{"compound": "Ca3Sb2S4Te2", "space_group": "R-3m", "method": "r2SCAN+D3(BJ)", "a-axis length [angstrom]": 4.077, "cell length c [angstrom]": 59.87}
{"compound": "Ba4ZnAg3Pb4", "space_group": "Imm2", "method": "GGA-PBEsol", "remark": "doubtful: the cells may differ in a second way, such as a distortion that only some of them made, so their differences needn't come from the stated change", "ΔH_mix relative to BaZnPb (P63/mmc) and BaAgPb (P63/mmc) [meV/atom]": -3.064}
{"compound": "Cu4AuSc5", "space_group": "P4/mmm", "method": "r²SCAN", "DOS near EF (about ±0.2 eV) [states/eV per atom]": 0.666}
{"compound": "Sn2IrEu(001) slab", "space_group": "Cmcm", "system": "7.5 Å thick layer", "method": "r²SCAN", "surface energy per unit area [J/m²]": 0.97}
{"compound": "Ca3MgO4", "space_group": "P4/mmm", "system": "neutral Ca vacancy (site 2 of 2), 32-atom cell", "method": "TM", "cell spin magnetic moment [μ_B]": 1.905, "largest local magnetic moment (spin contribution) [μ_B]": 0.499}
{"compound": "GaAlIn10P12", "space_group": "Cm", "method": "MVS", "hole eff. mass (directional harmonic avg.) [m_e]": 0.271}
{"compound": "V4W", "space_group": "R-3m", "system": "(10-11) surface, 10.6 Å film", "method": "LDA (VWN)", "DOS near EF (about ±0.2 eV) [states/eV per atom]": 1.312}
{"compound": "SrSnS2", "space_group": "P21/m", "system": "(010) surface, 6.2 Å film", "method": "HSE12s", "calculated lowest direct bandgap [eV]": 1.143}
{"compound": "Ba2CdBi2", "space_group": "Cmc21", "system": "neutral Ba vacancy (7-fold site), 30-atom cell, from the pure elements", "method": "vdW-DF3-opt2", "remark": "doubtful: it includes the strain energy of another functional's geometry", "formation energy E_f [eV]": 3.71}
{"compound": "BaSrCl4", "space_group": "R-3m", "method": "HSE", "E_f [eV atom⁻¹]": -2.70}
{"compound": "La8IrRuZn6", "space_group": "Cmmm", "method": "r²SCAN", "E_f [eV atom⁻¹]": -0.38}
{"compound": "ScSbSeTe2", "space_group": "C2/m", "system": "freestanding sheet, 2-layer", "method": "LDA", "calculated band gap [eV]": 0.87}